Computed values

harmonic transition-state theory on optB88-vdW//rev-vdW-DF2 predicts that the reaction HCHO* → HCO* + H* on Rh(111) precovered with 1.9 (MeCp) per nm² (1.57 nm² cell) (remark: the same calculation in rev-vdW-DF2 missed its lab check on clean surfaces' barriers) has a log10 of the forward rate constant in s⁻¹ (200 °C) of 12.5, a log10 of the forward rate constant in s⁻¹ (300 °C) of 12.6, a log10 of the forward rate constant in s⁻¹ (400 °C) of 12.7 and a log10 of the backward rate constant in s⁻¹ (300 °C, per site at unit coverages) of 7.1.